DFT results

[DFT-HSE06] LiAgCdSiSe3Te (P1): Li–neighbour distance averaged over the 4 closest atoms = 2.585 Å
[DFT-HSE06] Sn₂Ge₂SSe₃ (Pm): computed energy band gap = 1.19 eV
[PET-MAD-S 1.6 (machine-learned potential)] indium monoantimonide (InSb), +3.6% uniaxial strain along [110]: energy difference ΔE with respect to the unstrained lattice = 7.540 meV/atom, uniaxial stress (+ tensile, − compressive) = 1.942 GPa
[r2SCAN+SOC] BaSr₃Ag₄Sb₄ (C2/m) (remark: doubtful: it includes the strain energy of another functional's geometry): E_form = -0.89 eV atom⁻¹
[DFT-r2SCAN] BaPtAu₄ (Cmmm), at 2 GPa: a-axis length = 5.751 Å, unit-cell edge length b = 9.808 Å, unit cell dimension c = 4.493 Å, ρ = 14.68 g/cm³, average nearest-neighbour interatomic distance = 2.851 Å, min. Au–1NN distance = 2.736 Å
[DFT-PBEsol] Pb₇S₅SeTe (R3m): G_VRH = 31.38 GPa, Hill-averaged Young's modulus = 79.45 GPa, elastic constant C11 = 96.67 GPa, elastic constant C12 = 29.70 GPa, elastic constant C13 = 43.95 GPa
[WC] ScGaN₂ (R3̄m), -2% uniaxial strain along [0001]: volume per atom = 10.3 Å3/atom
[DFT-r2SCAN] ScY₄N₅ (I4/m): harmonic mean of the directional hole effective masses = 0.385 m₀
[DFT-HSE06] In₅P₂Sb₃ (I4̄m2): volume per atom = 31.1 Å3/atom
[DFT-PBEsol] NaSrBi (F4̄3m): softest optical mode frequency at q = 0 (negative if unstable) = 108.9 cm-1, double refraction (n_e − n_o) = 0.000
[GW (G₀W₀@r2SCAN)] Ba2ZnO3 (Pnma): computed energy band gap = 4.10 eV
[DFT-PBEsol] C54 niobium disilicide: ρ = 5.719 g/cm³, average nearest-neighbour interatomic distance = 2.545 Å, a-axis length = 4.774 Å, unit-cell edge length b = 8.384 Å, unit cell dimension c = 8.653 Å, average Nb-site bond length (10 nearest neighbors) = 2.705 Å [experimental value: NbSi2 (hexagonal, P6222): density 5.45 g/cm³]
[r2SCAN+D3(BJ)] hafnium(IV) sulfide (HfS₂) (R3̄m) (remark: doubtful: two programs disagree under rVV10): κ_L along the c axis at 300 K = 2.650 W m-1 K-1
[BLYP+SOC] LaPt2Sn (R-3m): average DOS within approximately ±0.2 eV of the Fermi level = 0.511 states/eV per atom
[DFT-HSE06] NbVC (I4̄2d): average DOS within approximately ±0.4 eV of the Fermi level = 0.466 states/eV per atom
[SOGGA] SrLu₂S₂H₄ (I4/mmm) (remark: without LO-TO splitting): highest phonon wavenumber at q = 0 (without LO–TO splitting) = 1084 cm-1